DFT results

According to DD-PBE0, amorphous indium zinc oxide (1:1 In:Zn) with one O replaced by Cl (remark: a learned potential made the glass; not checked against measurements; the sites that gave a value needn't be typical; some of the neutral vacancies are shallow in r2SCAN, and may ionise in a larger cell) has a standard deviation over sites of the Fermi level, counted upwards from the conduction band minimum, at which the ion takes two electrons and parts into a neutral O vacancy and a distant ion (charge +1) of 0.18 eV.
According to DD-PBE0, amorphous gallium zinc oxide (2:1 Ga:Zn) with one O replaced by F (remark: a learned potential made the glass; not checked against measurements) has a standard deviation over sites of the Fermi level, counted upwards from the conduction band minimum, at which the ion takes two electrons and parts into a neutral O vacancy and a distant ion (charge +1) of 0.22 eV.
According to HSE06, Cl on O's site in amorphous In-Ga-Zn oxide (In:Ga:Zn = 1:4:1) (remark: a learned potential made the glass; not checked against measurements; the sites that gave a value needn't be typical; some of the neutral vacancies are shallow in r2SCAN, and may ionise in a larger cell) has a standard deviation over sites of the Fermi level, counted upwards from the conduction band minimum, at which the ion takes two electrons and parts into a neutral O vacancy and a distant ion (charge +1) of 0.24 eV.
At the HSE06 level, amorphous indium zinc oxide (1:2 In:Zn) with one O replaced by Cl (remark: a learned potential made the glass; not checked against measurements; the sites that gave a value needn't be typical; some of the neutral vacancies are shallow in r2SCAN, and may ionise in a larger cell) shows a standard deviation over sites of the Fermi level, counted upwards from the conduction band minimum, at which the ion takes two electrons and parts into a neutral O vacancy and a distant ion (charge +1) of 0.19 eV.
According to DD-PBE0, amorphous indium gallium oxide (1:5 In:Ga) with one O replaced by F (remark: a learned potential made the glass; not checked against measurements) has a standard deviation over sites of the Fermi level, counted upwards from the conduction band minimum, at which the ion takes two electrons and parts into a neutral O vacancy and a distant ion (charge +1) of 0.22 eV.